Calculated properties

Calculations on the Ni_Ga defect in Ga1 Sb1 (spin magnetic moments of 2 and 1 μB in charge states -1 and -2, respectively) with DD-r2SCAN (remark: such values missed their lab check) yield a Franck–Condon relaxation energy in charge state -1 after a vertical transition from charge state -2 of 0.11 eV, a Huang–Rhys factor on the q = -1 potential energy surface, starting from the q = -2 structure of 10, an effective phonon energy ħΩ in charge state -1, along the -1/-2 configuration coordinate of 10 meV, a Franck–Condon relaxation energy in charge state -2 after a vertical transition from charge state -1 of 0.10 eV, a Huang–Rhys factor on the q = -2 potential energy surface, starting from the q = -1 structure of 10 and an effective phonon energy ħΩ in charge state -2, along the -1/-2 configuration coordinate of 10 meV.
Calculations on the Zr_Mo defect in cubic Mo3 Si1 (space group No. 223) (chemical-potential range limited by precipitation of the pure elements or by vacancies forming spontaneously, without other compounds as competing phases) with DFT-r2SCAN (remark: not checked against measurements) yield a solution energy of Zr under Mo-rich conditions, relative to bulk Zr of -0.07 eV and a solution energy of Zr under Si-rich conditions, relative to bulk Zr of -0.51 eV.
With transition-state theory with Eckart tunneling on CCSD(T)//ωB97X-D3(BJ), we obtain for the gas-phase reaction VOCl₃ + H₂O₂ → VO(OOH)Cl₂ + HCl (remark: the same calculation in ωB97M-V missed its lab check on rates; its basis overbinds saddles with such heavy atoms, so the barrier is probably too low) a log10 k at 100 °C (high-pressure limit, k in cm³ molecule⁻¹ s⁻¹) of -21.1, a log10 k at 200 °C (high-pressure limit, k in cm³ molecule⁻¹ s⁻¹) of -19.7, a log10 k at 300 °C (high-pressure limit, k in cm³ molecule⁻¹ s⁻¹) of -18.7 and a log10 k at 400 °C (high-pressure limit, k in cm³ molecule⁻¹ s⁻¹) of -18.0.
Calculations on polar orthorhombic ZrO₂ (Pca2₁) with N on 3.12% of anion sites, charge-compensated by vacancies on 1.56% of O sites ((001) film at +2% biaxial strain, Zr32O61N2 cell, lowest unconstrained path found for polarization reversal in 32 formula units) with DFT-r2SCAN (remark: not checked against measurements; the path passes a structure below both polar states) yield a ferroelectric switching energy barrier of 13.0 meV per formula unit.
Calculations on an O atom (bonded to 4 Zn; 3.06 Å from the defect) at an O vacancy holding two H (charge +2; as one H on metal and a hydroxyl; the missing O was bonded to 4 Zn; nearest metals Zn at 1.9 Å, Zn at 1.9 Å, Zn at 2.3 Å, Zn at 2.9 Å and Zn at 3.1 Å) in amorphous ternary oxide containing gallium and zinc in a mole ratio of 1 to 5 with DFT-r2SCAN (remark: not checked against measurements; a learned potential made the glass; without the cell's charged background, about 0.2 eV higher per unit of positive charge; with the core hole its sign may differ) yield an initial-state O 1s core-level shift (CLS) from the mean O binding energy in the defect-free film of 0.53 eV and an initial-state contribution to the O 1s binding energy shift, referenced to the same atom with no defect present of -0.01 eV.
With optB88-vdW//rev-vdW-DF2, we obtain for SiCl4 adsorbed on Si-terminated tetragonal MoSi2(112) precovered with 3.6 (Cp) per nm² (cell cross-section 1.65 nm^2) (remark: the same calculation in rev-vdW-DF2 missed its lab check on clean surfaces; the search may have missed a lower arrangement of the layer; the clean surface's cell may differ in width) an adsorption energy difference from the bare surface (positive if weaker) of 0.00 eV.
With DFT-r2SCAN, we obtain for AlSb (F-43m) with C on 6.25% of the Al sites (1.1×10²¹ cm⁻³) (periodic array of neutral dopants, at the undoped r2SCAN+rVV10 lattice) (remark: not checked against measurements) a mean Δa/a_0 (free cell) of -0.923 %, a linear lattice strain per unit dopant concentration of -8.62 Å^3 and a theoretical lattice-strain component of ΔE_g upon doping of -0.038 eV.
With LAK ΔSCF on r2SCAN geometries, we obtain for an In atom (with a share of the trapped electrons; neighbours O at 2.16, 2.25, 2.28 and 2.31 Å; nearest metal Zn at 3.08 Å; 3.91 Å from the defect) at interstitial H (charge -1; as a hydroxyl; nearest metals In at 2.6 Å, In at 2.7 Å, Ga at 2.7 Å, In at 2.8 Å and In at 3.0 Å) in amorphous InGaZnO_x (In/Ga/Zn molar ratio 2/1/2) (remark: not checked against measurements; a learned potential made the glass; it may ionize in a larger cell; metals trap two of the electrons, and in HSE06 such forms are almost never as stable as charge +1; includes a lasting rearrangement of the glass; without the cell's charged background, about 0.2 eV higher per unit of positive charge) a core-electron binding energy shift ΔCEBE of In 3d from the In mean in the defect-free film of -0.69 eV.
With HSE06 + one-dimensional multiphonon theory, we obtain for the (P_C–Cᵢ) defect complex in 4H-SiC (C k-site, spin moment 1 μB at q = +2, 0 μB at q = +1, not the ground-state structure at q = +1 but a metastable one) (remark: the pair isn't bound at some charges; such values missed their lab check badly, and real capture can be far faster) a direct multiphonon-emission cross section for valence-band hole capture at 300 K, q = +1 of 4.7e-19 cm², a direct multiphonon-emission cross section for valence-band hole capture at 150 K, q = +1 of 5.1e-20 cm², a direct multiphonon-emission cross section for valence-band hole capture at 450 K, q = +1 of 1.6e-18 cm², a nonradiative hole capture coefficient at 300 K, direct multiphonon emission, for a centre initially in charge state +1 of 4.3e-12 cm³/s and a local Arrhenius activation energy of the cross-section for capturing a hole at charge +1, near 300 K of 0.08 eV.
With transition-state theory on HSE06-D3(BJ)//r2SCAN+rVV10 with a ωB97M-V cluster correction, we obtain for the etch step (*Ge)(*Si)GeCl2 + Cl(g) → (*Ge)GeCl3 + *Si• (Cl• breaking the Ge-Si back bond, from the Ge side; once the site has reacted with 1 Cl2) on Si0.5Ge0.5(100)-(2×1), with one Cl on each dimer atom (at a site where one Ge atom starts bonded to Cl at 2.18, Cl at 2.27, Si at 2.44, Ge at 2.53 Å, 1.22 nm² cell) (remark: r2SCAN+rVV10 missed its lab check on barriers; includes the strain of a crowded layer; one random arrangement of the alloy; semilocal DFT tends to lower or remove radicals' barriers; the path was followed in a higher electronic state; the saddle may be that of another motion) a log10 of the first-order rate constant in s⁻¹ for reaction of the adsorbed reactant at 25 °C of 8.4 and a log10 of the first-order rate constant in s⁻¹ for reaction of the adsorbed reactant at 250 °C of 10.1.
Calculations on the (Al_Hf–Y_Zr) defect complex in Hf1 O4 Zr1 (space group No. 7) (polar orthorhombic phase, Hf and Zr in alternate (001) planes, charge -2, atom: O with 1 Al at 1.86 Å, 1 Hf at 2.07 Å and 1 Y at 2.32 Å, 1.9 Å from the defect) with r2SCAN ΔSCF (remark: such values missed their lab check) yield an O 1s binding energy shift with respect to the corresponding site in the pristine bulk of -0.69 eV, an O 1s core-level binding energy shift relative to the average over O sites in the perfect crystal of -0.91 eV, an O 1s initial-state CLS vs. the equivalent site in defect-free bulk of -0.83 eV and a screening contribution to the O 1s binding-energy shift with respect to the corresponding site in the pristine crystal of 0.14 eV.
Calculations on the band of the Zr-N stretch of N bonded to two C and Zr (mixed with the rock of CH3 bonded to N; the higher in wavenumber of 2 such; one mode per cell) at the reacting site after the step O-SiMe3* + ZrCp(NMe2)3 → O-Zr(C5H5)(NMe2)2* + SiMe3(NMe2) (earlier: SiMe3(NMe2) binds at O-H and loses NMe2 as HNMe2) on α-cristobalite SiO2(101) with 4.9 single silanols per nm² (1.6 nm² cell) with rev-vdW-DF2 (remark: not checked against measurements; the product may have lower forms) yield an infrared intensity I_⊥ (per cell, field perpendicular to the surface plane) of 0.4 km/mol.
Calculations on F₂ on CH₃-terminated Si(111), all top-layer Si dangling bonds capped by CH₃ (coverage 0.87 per nm², reacted: split into CH3F (with CH3 from the surface, unbound) and F (on Si), 1 F-F bond opened) with r2SCAN+rVV10 (remark: not checked against measurements) yield a reactive adsorption energy relative to the gas-phase molecule (negative = exothermic) of -6.05 eV.
With DFT-HSE06, we obtain for the Pd_Ti defect in anatase TiO₂ (space group No. 141) a luminescence band width at 300 K for capture of a hole by the defect with charge -1 of 0.68 eV.
With DFT (LDA), we obtain for wurtzite-structure ZnO with 8.33% of its cation sites occupied by Cd ((0001) epitaxial film, biaxial strain of 0%, alloy modelled by one Zn₄₄Cd₄O₄₈ SQS, spatially uniform P reversal passing through hexagonal BN-like layers) (remark: not checked against measurements) a ferroelectric switching energy barrier of 262.6 meV per formula unit, a reaction energy of polarization switching, E_final − E_initial, without dopant rearrangement of 0.0 meV per formula unit and a ferroelectric polarization P_s along c, half of the total reversal 2P_s of 86.1 μC/cm².
Calculations on Al–Cp bond cleavage in CpAl(CH₃CH(CH₂)CH₃)2* yielding Al(CH₃CH(CH₂)CH₃)2* and surface-bound Cp on the Al/Ru termination of RuAl(110) with RPBE//rev-vdW-DF2 (remark: this method puts whole depositions too far uphill; an adsorbate's ring lies on the surface, and has nearly left its metal) yield a reaction energy for separately adsorbed reactants and products of -0.56 eV.
With ωB97X-D3(BJ), we obtain for the gas-phase reaction SiH₃N(CH₃)₂ + CH₃CH(CH₃)OH → SiH₃OCH(CH₃)₂ + HN(CH₃)₂ an entropy of reaction at 298 K and 1 bar of -2.2 J/(mol K) and a ΔZPVE from reactants to products of 2.4 kJ/mol.
With r2SCAN on r2SCAN+rVV10 geometries, we obtain for a Hf atom (in C7H11HfN; bonded to N and 5 C, and to 3 O of the surface) of the adsorbed product of the step O-H* + O-Hf(C5H5)(NMe2)2* → (O)2Hf(C5H5)(NMe2)* + HNMe2 (earlier: HfCp(NMe2)3 binds at O-H and loses NMe2 as HNMe2) on hydroxylated monoclinic HfO2(001), with 7.6 bridging OH per nm² (coverage 0.95 per nm²) (remark: the product may have lower forms) a ground-state q_Bader(Hf) of 2.44 e, a final-state partial charge on Hf from Bader analysis, including the charge of the core hole of 2.47 e and an adsorbate Bader electron gain in the core-hole state (overstates charge transfer) of 0.47.
Calculations on interstitial hydrogen near the 4H-SiC(0001)/Al₂O₃ interface (4.6 Å into the amorphous Al2O3 from interface 2, the C face, (000-1), of 4H-SiC against Al2O3, bonded to 1 O at charge +1, bonded to 1 O at charge -1, Fermi level at the VBM of 4H-SiC, against H2 molecules) with DFT-HSE06 (remark: one site in one model; includes a wider rearrangement of the stack; involves a charge that breaks a bond of the interface's own; the H stays a proton, with its electrons on the stack's own atoms; its depth differs with its charge; not checked against measurements) yield a ΔE_f, charge state -1 of 0.74 eV.
Calculations on the reaction P2(g) → P2* (adsorption of a growth species) on bare (110) face of AlAs (slab area 1.36 nm² per cell) with HSE06-D3(BJ)//r2SCAN+rVV10 (remark: not checked against measurements) yield an adsorption energy (negative = exothermic) of -1.38 eV.
Calculations on Ti on Al's site next to interstitial H in wurtzite AlN (space group P63mc) (charge +1, spin 1/2, about Cs symmetry, nucleus: Al with 4 N at 1.86 to 1.98 Å and 1 H at 2.08 Å, 3.07 Å from the atom with the most spin) with DFT-HSE06 (remark: this charge is never the stable one) yield a ²⁷Al nuclear quadrupole coupling constant (NQCC) of 12.6 MHz, a η of 0.04, a spin-up minus spin-down electron count in the atom's Voronoi cell of 0.004 electrons, an integrated s spin density inside the atomic PAW sphere of 0.001 electrons and a d-orbital spin population in the atom's PAW sphere of 0.001 electrons.
With harmonic transition-state theory on r2SCAN+rVV10//rev-vdW-DF2, we obtain for Al(CH₃)₂Cl* → Al(CH₃)₂* + Cl* on Sc-precovered Al/Sc-terminated Al₃Sc(111) (10.3 Sc/nm²) (cell cross-section 1.16 nm^2) (remark: the same calculation in rev-vdW-DF2 missed its lab check on clean surfaces' barriers; may include the slab's own magnetism; no saddle was found on the path; may be too fast, as any rise to the separated fragments isn't counted) a log10 of the reactive uptake coefficient per gas-surface collision at T = 300 °C of 0.0.
With DD-r2SCAN, we obtain for In on Ga's site next to interstitial O in β-Ga2O3 (space group C2/m) (in its lowest form at each charge) (remark: not checked against measurements) a relaxation volume ΔV_rel of the -2 charge state, Fermi energy at the valence band edge of 14.5 Å^3, an Ω_rel for q = -2 with E_F at the conduction-band minimum of 0.1 Å^3, a slope of defect formation energy vs. (001) biaxial tensile strain, charge state -2, Fermi level at VBM of -223 meV/% and a ∂E_form/∂ε for [100] uniaxial loading with free lateral relaxation, tensile strain positive, charge -2, Fermi energy at the VBM of 58 meV/%.
With PW6B95-D3(BJ)//ωB97X-D3(BJ), we obtain for the reactant complex of the gas-phase protolysis Hf(N(CH3)2)4 + HCOOH → Hf(N(CH3)2)3(HCOO) + HN(CH3)2 (singlet) (remark: not checked against measurements) a ΔH(298 K) relative to separated reactants of -42.3 kJ/mol.
Calculations on missing O atom with N added, near the boundary of amorphous Al₂O₃ on amorphous InGaZnO₄ (0.2 Å into the a-InGaZnO₄ from interface 1) with DFT-HSE06 (remark: one site in one model; shallow levels aren't counted; the defect moves or rebonds away from this site; includes a wider rearrangement of the stack; a more oxidized form may be more stable; its depth differs with its charge) yield a q(E_F = E_VBM), a-InGaZnO₄ of 5 e.
With DFT-HSE06, we obtain for V_O defect in the interface region of a-Y₂O₃ on a-SiO₂ (5.6 Å from interface 1 in a-SiO₂, coordinated by 2 Si, E_F at the a-Y₂O₃ VBM, chemical potential referenced to O₂ molecules) (remark: one site in one model; includes a wider rearrangement of the stack; an unsure charge correction; not checked against measurements) a ΔE_f, charge state +2 of 1.76 eV.
With r2SCAN (VASP), we obtain for Si substituting for Ag at the (111) coherent twin boundary in cubic Ag (space group No. 225) a Q_Bader(Si), site nearest the fault plane of 0.0 e, a closest silicon–silver contact at the position nearest the plane of the fault of 2.872 Å, a Si off-site displacement (site nearest the fault plane) of 0.00 Å, a QTAIM charge of Si at a site remote from the fault of 0.0 e, a shortest Si–Ag bond length far from the fault of 2.873 Å and an off-center displacement of Si far from the fault of 0.00 Å.
Calculations on an In atom (bonded to 6 O; 3.03 Å from the defect) at an O vacancy with one H 3.7 Å away (charge -1; as H on metal; the missing O was bonded to 2 In and 2 Zn; the metals nearest to the vacant site are Zn at 1.8 Å, In at 2.0 Å, Zn at 2.3 Å, In at 2.7 Å and In at 3.4 Å) in amorphous In-Ga-Zn oxide (In:Ga:Zn = 5:1:6) with LAK on r2SCAN geometries (remark: such values missed their lab check, which had only other elements; a learned potential made the glass; it may ionize in a larger cell; metals trap two of the electrons, and in HSE06 such forms are almost never as stable as charge +1) yield a QCC C_Q for In-115 of 174 MHz.
Calculations on an In atom (bonded to 5 O; 3.93 Å from the defect) at interstitial H (charge -1; as H on metal; nearest metals In at 1.8 Å, Zn at 2.6 Å, In at 3.1 Å, Zn at 3.1 Å and Zn at 3.1 Å) in amorphous ternary oxide containing indium and zinc in a mole ratio of 1 to 1 with LAK on r2SCAN geometries (remark: such values missed their lab check, which had only other elements; a learned potential made the glass; usually not the lowest form at this charge) yield a QCC C_Q for In-115 of -160 MHz.
With ωB97X-D3(BJ), we obtain for the reactant complex of the gas-phase ligand exchange Sn(CH3)3Cl + Al(CH3)3 → Sn(CH3)4 + Al(CH3)2Cl (singlet) an entropy minus the summed entropies of the isolated reactants, all at 1 bar and 298 K of -153.3 J/(mol K) and a total Hirshfeld charge of the reactant 1 fragment of 0.27 e.
With DFT-PBEsol, we obtain for interstitial As in zinc-blende GaP (space group F-43m) (in the lowest form on its migration path) (remark: a rival form or path lies close; not checked against measurements) a relaxation volume ΔV_rel of the +1 charge state, Fermi energy at the valence band edge of 26.9 Å^3 and an Ω_rel for q = +1 with E_F at the conduction-band minimum of 23.5 Å^3.
With DFT-PBEsol, we obtain for charge-compensated Er-doped tetragonal ZrO₂ (P42/nmc) with Er on 6.25% of cation sites and vacancies on 1.56% of O sites (in-plane lattice fixed to the polar phase's (001) plane at +2% biaxial strain, most stable orientation of this phase, one Zr₃₀Er₂O₆₃ special quasirandom structure) (remark: the same calculation in r2SCAN+rVV10 missed its lab check; the tetragonal cell is distorted, and is tetragonal only on average) a ΔE relative to the polar Pca2_1 film of 5.4 meV per formula unit.